hybrid DFT (HSE06) run on ordered SrZr0.5Hf0.5O3 (C2/m) finished: enthalpy of formation = -3.43 eV/atom
MACE-MPA-0 (machine-learned potential) run on Mg2Cd2SSe3 (P3m1) finished: enthalpy of formation = -0.96 eV/atom
DFT (r2SCAN) run on Cr3Pd (Pm-3n) finished: enthalpy of formation = 0.47 eV/atom
r2SCAN+D3(BJ) run on Ag4TeF2 (I4/mmm) finished: enthalpy of formation = -0.47 eV/atom
DFT (r2SCAN) run on Ni2O3 (Ia-3) finished: enthalpy of formation = -1.03 eV/atom; vs experiment: Ni2O3 (phase not stated): formation enthalpy = -489.5 kJ/mol
vdW-DF-C09 run on HgGaC4N4S4 (I-4) (remark: doubtful: it includes the strain energy of another functional's geometry) finished: enthalpy of formation = 0.20 eV/atom
DFT (LDA) run on BaSnO2 (Pmmn) (remark: doubtful: it includes the strain energy of another functional's geometry) finished: enthalpy of formation = -2.13 eV/atom
hybrid DFT (HSE06) run on BeAg2GeTe3S (P1) finished: enthalpy of formation = -0.30 eV/atom
vdW-DF3-opt2 run on MgTaPt2 (Fm-3m) finished: enthalpy of formation = -0.61 eV/atom
DFT (LDA) run on CsLiOsO4 (I-4) (remark: doubtful: it includes the strain energy of another functional's geometry) finished: enthalpy of formation = -1.57 eV/atom
hybrid DFT (HSE06) run on MoAl5 (P321) finished: enthalpy of formation = -0.27 eV/atom
DFT (PBEsol) run on Au3BiSe4 (I-42m) finished: enthalpy of formation = 0.04 eV/atom